First-principles data

Compound & Symmetry & Case & Theory & Result \\
\hline
Ti3Ir2Pd & #123 & - & PBEsol & lowest zone-center optical phonon frequency (negative if imaginary) 71.40 cm-1 \\
IrCu2Al3 & Cmmm & - & PET-OMat-S (machine-learned potential) & lowest zone-center optical phonon frequency (negative if imaginary) 32.27 cm-1 \\
SrPbF6 & #148 & strained +4.5% in shear between [1-100] and [11-20] & r²SCAN & lowest zone-center optical phonon frequency (negative if imaginary) 30.84 cm-1; ⟨ε_∞⟩ 1.959; polarization-averaged long-wavelength refractive index 1.400 \\
ZrNbSe2Te2 & P2/m & - & r2SCAN+D3(BJ) & lowest zone-center optical phonon frequency (negative if imaginary) 89.99 cm-1 \\